Calculated properties

formula & symmetry & functional & result \\
\hline
Hg2Mo2TeO9 & P21/c & r2SCAN & conduction-band density-of-states effective mass 12 m_0; N$_c$ at 300 K 1.1e+21 per cm³; gap to the next-higher conduction band 0.00 eV; valence-band hole effective mass 1.5 m_0; hole density-of-states effective mass 1.6 m_0; hole effective density of states (Nv) at 300 K 4.9e+19 per cm³ \\
triclinic C$_{12}$H$_6$N$_2$S$_3$ & P-1, triclinic & r²SCAN+rVV10 & conduction-band density-of-states effective mass 6.8 m_0; N$_c$ at 300 K 4.5e+20 per cm³; gap to the next-higher conduction band 0.32 eV; valence-band hole effective mass 3.7 m_0; hole density-of-states effective mass 5.5 m_0; hole effective density of states (Nv) at 300 K 3.2e+20 per cm³ \\
cubic CsK$_2$Bi & Fm-3m, cubic & r²SCAN+rVV10 & conduction-band density-of-states effective mass 0.13 m_0; N$_c$ at 300 K 1.2e+18 per cm³; gap to the next-higher conduction band 1.30 eV; valence-band hole effective mass 1.2 m_0; hole density-of-states effective mass 5.3 m_0; hole effective density of states (Nv) at 300 K 3.1e+20 per cm³ \\
rhombohedral KOs(PO$_4$)$_2$ & R-3, rhombohedral & r2SCAN & conduction-band density-of-states effective mass 9.3 m_0; N$_c$ at 300 K 7.1e+20 per cm³; E(next same-spin CB) − E(lowest CB) 0.09 eV; valence-band hole effective mass 6.3 m_0; hole density-of-states effective mass 7.1 m_0; hole effective density of states (Nv) at 300 K 4.8e+20 per cm³ \\
rhombohedral SrNi$_3$(CO$_3$)$_4$ & R32, rhombohedral & r²SCAN+U & conduction-band density-of-states effective mass 7.1 m_0; N$_c$ at 300 K 4.7e+20 per cm³; E(next same-spin CB) − E(lowest CB) 0.05 eV; energy distance to the bottom of the conduction band of opposite spin 0.15 eV; valence-band hole effective mass 2.8 m_0; hole density-of-states effective mass 2.2 m_0 \\
trigonal KSrLaBr$_6$ & P-31c, trigonal & r²SCAN+rVV10 & conduction-band density-of-states effective mass 40 m_0; N$_c$ at 300 K 6.4e+21 per cm³; gap to the next-higher conduction band 0.00 eV; valence-band hole effective mass 3.8 m_0; hole density-of-states effective mass 6.2 m_0; hole effective density of states (Nv) at 300 K 3.9e+20 per cm³ \\
monoclinic AgCuSe & Cm, monoclinic & r2SCAN & conduction-band density-of-states effective mass 0.41 m_0; N$_c$ at 300 K 6.6e+18 per cm³; gap to the next-higher conduction band 0.53 eV; valence-band hole effective mass 0.80 m_0; hole density-of-states effective mass 1.8 m_0; hole effective density of states (Nv) at 300 K 6.3e+19 per cm³ \\
tetragonal RbTlMgF$_4$ & I4mm, tetragonal & r2SCAN & conduction-band density-of-states effective mass 3.2 m_0; N$_c$ at 300 K 1.4e+20 per cm³; gap to the next-higher conduction band 1.41 eV; valence-band hole effective mass 1.3 m_0; hole density-of-states effective mass 4.8 m_0; hole effective density of states (Nv) at 300 K 2.7e+20 per cm³ \\
BaGe7N10 & Pc & r2SCAN & conduction-band density-of-states effective mass 0.29 m_0; N$_c$ at 300 K 3.9e+18 per cm³; gap to the next-higher conduction band 1.12 eV; valence-band hole effective mass 3.6 m_0; hole density-of-states effective mass 4.1 m_0; hole effective density of states (Nv) at 300 K 2.1e+20 per cm³ \\
type III KGdP$_4$O$_{12}$ & - & r2SCAN & conduction-band density-of-states effective mass 47 m_0; N$_c$ at 300 K 8e+21 per cm³; E(next same-spin CB) − E(lowest CB) 0.00 eV; energy distance to the bottom of the conduction band of opposite spin 1.16 eV; valence-band hole effective mass 5.9 m_0; hole density-of-states effective mass 7.4 m_0 \\
tetragonal Cs$_4$IrO$_4$ & I4/m, tetragonal & r²SCAN+rVV10 & conduction-band density-of-states effective mass 11 m_0; N$_c$ at 300 K 9.1e+20 per cm³; E(next same-spin CB) − E(lowest CB) 0.00 eV; valence-band hole effective mass 21 m_0; hole density-of-states effective mass 11 m_0; hole effective density of states (Nv) at 300 K 9.6e+20 per cm³ \\
CaMn(CO3)2 & R-3 & r²SCAN+U & conduction-band density-of-states effective mass 1.8 m_0; N$_c$ at 300 K 6.1e+19 per cm³; E(next same-spin CB) − E(lowest CB) 0.24 eV; valence-band hole effective mass 15 m_0; hole density-of-states effective mass 16 m_0; hole effective density of states (Nv) at 300 K 1.7e+21 per cm³ \\
monoclinic ordered Rb$_{0.4}$Na$_{0.6}$H & C2/m, monoclinic & r2SCAN & conduction-band density-of-states effective mass 0.62 m_0; N$_c$ at 300 K 1.2e+19 per cm³; gap to the next-higher conduction band 0.88 eV; valence-band hole effective mass 3.4 m_0; hole density-of-states effective mass 6.2 m_0; hole effective density of states (Nv) at 300 K 3.9e+20 per cm³ \\
cubic perovskite PbZrO$_3$ & - & r2SCAN & conduction-band density-of-states effective mass 0.64 m_0; N$_c$ at 300 K 1.3e+19 per cm³; gap to the next-higher conduction band 1.34 eV; valence-band hole effective mass 1.7 m_0; hole density-of-states effective mass 8.3 m_0; hole effective density of states (Nv) at 300 K 6e+20 per cm³ \\
monoclinic Ga$_2$TeSe$_2$ & Cc, monoclinic & r²SCAN+rVV10 & conduction-band density-of-states effective mass 0.15 m_0; N$_c$ at 300 K 1.4e+18 per cm³; gap to the next-higher conduction band 0.43 eV; valence-band hole effective mass 0.71 m_0; hole density-of-states effective mass 1.5 m_0; hole effective density of states (Nv) at 300 K 4.7e+19 per cm³ \\
tetragonal YbAtF & P4/nmm, tetragonal & r²SCAN+rVV10 & conduction-band density-of-states effective mass 0.21 m_0; N$_c$ at 300 K 2.5e+18 per cm³; gap to the next-higher conduction band 0.50 eV; energy spacing of the two uppermost valence bands 0.00 eV \\
Rb2Li2US4 & C2/m & r²SCAN+rVV10 & conduction-band density-of-states effective mass 11 m_0; N$_c$ at 300 K 8.5e+20 per cm³; E(next same-spin CB) − E(lowest CB) 0.07 eV; hole density-of-states effective mass 20 m_0; hole effective density of states (Nv) at 300 K 2.2e+21 per cm³; splitting between the top valence band and the next same-spin band 0.00 eV \\
trigonal MgBr$_2$ & P-3m1, trigonal & r²SCAN+rVV10 & conduction-band density-of-states effective mass 0.30 m_0; N$_c$ at 300 K 4e+18 per cm³; gap to the next-higher conduction band 1.38 eV; valence-band hole effective mass 1.3 m_0; hole density-of-states effective mass 2.2 m_0; hole effective density of states (Nv) at 300 K 8.4e+19 per cm³ \\
HoNiBi & F-43m & r2SCAN & conduction-band density-of-states effective mass 2.7 m_0; N$_c$ at 300 K 1.1e+20 per cm³; gap to the next-higher conduction band 1.84 eV; valence-band hole effective mass 0.27 m_0; hole density-of-states effective mass 0.82 m_0; hole effective density of states (Nv) at 300 K 1.9e+19 per cm³ \\
monoclinic KSr$_2$IO$_6$ & P2$_1$/c, monoclinic & r2SCAN & conduction-band density-of-states effective mass 0.65 m_0; N$_c$ at 300 K 1.3e+19 per cm³; gap to the next-higher conduction band 0.30 eV; valence-band hole effective mass 7.7 m_0; hole density-of-states effective mass 11 m_0; hole effective density of states (Nv) at 300 K 8.8e+20 per cm³ \\
trigonal Ba$_3$SrSb$_2$O$_9$ & P-3m1, trigonal & r2SCAN & conduction-band density-of-states effective mass 0.33 m_0; N$_c$ at 300 K 4.8e+18 per cm³; gap to the next-higher conduction band 3.24 eV; valence-band hole effective mass 2.5 m_0; hole density-of-states effective mass 5.6 m_0; hole effective density of states (Nv) at 300 K 3.3e+20 per cm³ \\
orthorhombic CsPbF$_5$ & Imma, orthorhombic & r2SCAN & conduction-band density-of-states effective mass 0.96 m_0; N$_c$ at 300 K 2.3e+19 per cm³; gap to the next-higher conduction band 1.41 eV; valence-band hole effective mass 7.9 m_0; hole density-of-states effective mass 12 m_0; hole effective density of states (Nv) at 300 K 1.1e+21 per cm³ \\
orthorhombic BaCuCmSe$_3$ & Cmcm, orthorhombic & r²SCAN+rVV10 & conduction-band density-of-states effective mass 0.65 m_0; N$_c$ at 300 K 1.3e+19 per cm³; E(next same-spin CB) − E(lowest CB) 0.44 eV; valence-band hole effective mass 0.97 m_0; hole density-of-states effective mass 1.1 m_0; hole effective density of states (Nv) at 300 K 2.7e+19 per cm³ \\
SrPuBr4 & R-3m & r²SCAN+rVV10 & conduction-band density-of-states effective mass 0.70 m_0; N$_c$ at 300 K 1.5e+19 per cm³; E(next same-spin CB) − E(lowest CB) 0.48 eV; energy distance to the bottom of the conduction band of opposite spin 0.45 eV; valence-band hole effective mass 7.7 m_0; hole density-of-states effective mass 6.1 m_0 \\